Calculated properties

MgSn2Se3 [C2/m], Imm2 order by CAM-B3LYP -> computed energy band gap 2.81 eV
Ti8AgPdZn2 [I4/mmm] by HSE06 -> computed energy band gap 0.00 eV